Computed values

formula  case  functional  remark  interaction energy ΔE_int at 0.4 Å [eV]  interaction energy ΔE_int at 0.45 Å [eV]  interaction energy ΔE_int at 0.5 Å [eV]  interaction energy ΔE_int at 0.6 Å [eV]  interaction energy ΔE_int at 0.7 Å [eV]  interaction energy ΔE_int at 0.8 Å [eV]
free pair of neutral lutetium and tantalum atoms  pair energy minus the sum of the isolated-atom energies, lowest state found  scalar-relativistic LDA  not checked against measurements  9839.9  6831.4  4824.2  2467.3  1314.1  738.1